Computed values

- Ge11C (P3m1, #156): MACE-MPA-0 (machine-learned potential) enthalpy of formation 0.2 eV per atom
- In2AlAs3 (I-4m2), -1% uniaxial strain along [110]: PBEsol energy difference ΔE with respect to the unstrained lattice 0.452 meV per atom, uniaxial stress (tension positive) -0.536 GPa
- ordered W0.25Mo0.75S2 (Cm, #8), +1.5% uniaxial strain along [001]: r2SCAN+D3(BJ)-ATM average volume per atom 18 Å^3/atom
- ordered Zr0.5Ti0.5Te2 (P-3m1, #164): optB88-vdW (remark: doubtful: it includes the strain energy of another functional's geometry) enthalpy of formation -0.8 eV per atom
- ZnPb3O4 (I4mm, #107): optB88-vdW (remark: without LO-TO splitting) maximum zone-center phonon frequency (no LO-TO splitting) 516 cm⁻¹
- TiMnS4 (P2_1/c, #14): MACE-MPA-0 (machine-learned potential) softest optical mode frequency at q = 0 (negative if unstable) -63.20 cm⁻¹
- Y2MnSe4 (P3m1, #156), at 1.5 GPa: PBE calculated Eg 0.2 eV
- lanthanum tantalate (LaTaO4) (Cmc2_1, #36): PBE maximum first-shell bond length around tantalum 2.095 Å